First-principles data

crystal & system & theory & remark & energy relative to AbBcA BcAaB stacking [meV per unit cell] & interlayer gap Δz between the interfacial atomic planes [Å] \\
\hline
bilayer of α-In2Se3-type Al2Se3 (fourfold side up) on α-In2Se3-type Al2Se3 (fourfold side down) with its upper layer shifted 7/12 of the cell's long diagonal from AbBcA AbCcA stacking & sites lettered from the bottom, anions in capitals, AbBcA BcAaB is at 1/3 & r2SCAN+rVV10 & not checked against measurements & 12.51 & 3.431 \\